crystal & case & method & net spin on the atom (in its Voronoi cell) [electrons] \\
\hline
silicon-I & Fe–H complex (Fe$_\text{i}$–H$_\text{i}$), charge +2, spin 3/2, about Cs symmetry, nucleus: Si with 1 H at 1.59 Å, 3 Si at 2.34 to 2.41 Å and 1 Fe at 2.47 Å, 2.47 Å from the atom with the most spin & DD-PBE0 on HSE06 geometries & 0.017 \\